Computed values

[ωB97M-V/C-PCM//B3LYP-D4] cleavage of the Ge–H bond in the germanium cluster model GeH(GeH3)2–H by HCl in aqueous solution, microsolvated by 3 additional H2O, c(preassociated etchant) = 1 mol/L, direct path without an adduct (remark: this method missed its lab check; ωB97M-V's barriers for Ge and SiGe are far above those from measured etch rates): largest free energy barrier at 25 °C measured from the reactants or any preceding minimum = 121.3 kJ mol⁻¹, log₁₀(k_TST/s⁻¹) per bond (25 °C, [preassociated etchant] = 1 M) = -8.5
[LC-ωPBE-D3(BJ)/SMD//B3LYP-D4] the aqueous cleavage of the Si-O bond of Si(OH)2F-OSi(OH)3 (a cluster model of SiO2) by NH2OH (by its O), 3 further explicit waters, etchant at 1 mol/L, associative path (remark: this method missed its lab check): largest free energy barrier at 25 °C measured from the reactants or any preceding minimum = 75.9 kJ mol⁻¹, log10 of the pseudo-first-order Eyring rate constant per bond in s⁻¹ at 25 °C and 1 mol/L etchant = -0.5
[LC-ωPBE-D3(BJ)/SMD//B3LYP-D4] H2O2-mediated In–O bond scission in the In2O3 model cluster In(OH)2(H2O)-OIn(OH)2(H2O) in water without cleavage of the etchant's O–O bond, 3 additional explicit water molecules, 1 M etchant, pathway in which the metal first binds the incoming group (remark: this method missed its lab check; the metal has fewer neighbors than in many solids, so may react far more easily than its film; the metal may hold too few waters; ωB97M-V's barriers on metals are below measured ones; forms with a further bridge, which can be much lower, were left out): largest free energy barrier at 25 °C measured from the reactants or any preceding minimum = 39.5 kJ mol⁻¹, log10 of the pseudo-first-order Eyring rate constant per bond in s⁻¹ at 25 °C and 1 mol/L etchant = 5.9
[ωB97M-V/C-PCM//B3LYP-D4] the aqueous cleavage of the Ge-O bond of Ge(OH)2F-OSiH3 (a cluster model of SiGe's oxide) by acid hydrolysis with H3O⁺, 3 further explicit waters, etchant at 1 mol/L, associative path (remark: this method missed its lab check; probably too high, as the hydronium must stay beside the bond): largest free energy barrier at 25 °C measured from the reactants or any preceding minimum = 58.8 kJ mol⁻¹, log10 of the pseudo-first-order Eyring rate constant per bond in s⁻¹ at 25 °C and 1 mol/L etchant = 2.5
[ωB97M-V/C-PCM//B3LYP-D4] aqueous cleavage of the Si-P bond of SiH2(OH)-PH2 (a cluster model of phosphorus-doped silicon) by F⁻, plus 3 explicit H2O, etchant conc. 1 M, proceeding associatively (remark: this method missed its lab check): largest free energy barrier at 25 °C measured from the reactants or any preceding minimum = 36.9 kJ mol⁻¹, log10 of the pseudo-first-order Eyring rate constant per bond in s⁻¹ at 25 °C and 1 mol/L etchant = 6.3
[ωB97M-V/SMD//B3LYP-D4] Ga–N bond cleavage in GaCl2(H2O)-NH2 (a cluster model of GaN) by OH⁻ in aqueous solution, hydrolysis in 1 M etchant with 3 extra explicit solvent waters (remark: this method missed its lab check; the metal has fewer neighbors than in many solids, so may react far more easily than its film; the metal may hold too few waters; ωB97M-V's barriers on metals are below measured ones): largest free energy barrier at 25 °C measured from the reactants or any preceding minimum = 25.9 kJ mol⁻¹, log10 of the pseudo-first-order Eyring rate constant per bond in s⁻¹ at 25 °C and 1 mol/L etchant = 8.3
[LC-ωPBE-D3(BJ)/SMD//B3LYP-D4] H2O2-mediated Si–O bond scission in the SiO2 model cluster Si(OH)2F-OSiH3 in water without cleavage of the etchant's O–O bond, plus 3 explicit H2O, etchant conc. 1 M, proceeding associatively (remark: this method missed its lab check): largest free energy barrier at 25 °C measured from the reactants or any preceding minimum = 83.5 kJ mol⁻¹, log10 of the pseudo-first-order Eyring rate constant per bond in s⁻¹ at 25 °C and 1 mol/L etchant = -1.8
[PBE0-D3(BJ)/SMD//B3LYP-D4] breaking of the germanium-germanium bond in GeH2F-GeH3 (a molecular model of germanium) by the HF2⁻ ion in water, plus 3 explicit H2O, etchant conc. 1 M, proceeding associatively (remark: this method missed its lab check; ωB97M-V's barriers for Ge and SiGe are far above those from measured etch rates): largest free energy barrier at 25 °C measured from the reactants or any preceding minimum = 135.4 kJ mol⁻¹, log10 of the pseudo-first-order Eyring rate constant per bond in s⁻¹ at 25 °C and 1 mol/L etchant = -10.9
[ωB97M-V/SMD//B3LYP-D4] oxidation of the Si–H bond in Si(OH)3-H by peracetic acid in aqueous solution, 3 more waters included explicitly, 1 mol dm⁻³ etchant, oxidation proceeds stepwise (remark: this method missed its lab check; probably too high, as this functional overestimates saddles with a long O-O bond): largest free energy barrier at 25 °C measured from the reactants or any preceding minimum = 103.0 kJ mol⁻¹, log10 of the pseudo-first-order Eyring rate constant per bond in s⁻¹ at 25 °C and 1 mol/L etchant = -5.3, decimal logarithm of the second-order Eyring rate coefficient per bond in dm³ mol⁻¹ s⁻¹ at 25 °C and infinite dilution = -5.3
[ωB97M-V/C-PCM//B3LYP-D4] Si–O bond cleavage in Si(OSiH3)F2-OSiH3 (a cluster model of SiO2) by HF in aqueous solution, associative alternative to the lowest reaction path identified, at 1 M etchant with 4 more explicit waters (remark: this method missed its lab check): largest free energy barrier at 25 °C measured from the reactants or any preceding minimum = 53.2 kJ mol⁻¹
[LC-ωPBE-D3(BJ)/SMD//B3LYP-D4] aqueous cleavage of the Si-N bond of Si(SiH3)(NH2)2-NHSiH3 (a cluster model of silicon-rich nitride) by H3PO4, associative alternative to the lowest reaction path identified, at 1 M etchant with 3 more explicit waters (remark: this method missed its lab check; rough, as a constrained structure stands in for a saddle; ωB97M-V's Si-N barriers are far below those from measured etch rates): largest free energy barrier at 25 °C measured from the reactants or any preceding minimum = 65.5 kJ mol⁻¹
[ωB97M-V/SMD//B3LYP-D4] aqueous cleavage of the Si-H bond of SiH-H on an edge of a ten-atom cage cut from silicon and capped with H, as on a (100) face (a cluster model of silicon) by water, direct reaction in pure water with 3 more waters included explicitly, no intermediate adduct (remark: this method missed its lab check): largest free energy barrier at 25 °C measured from the reactants or any preceding minimum = 134.1 kJ mol⁻¹, log10 of the per-bond transition state theory rate in s⁻¹ at 25 °C in pure H2O = -10.7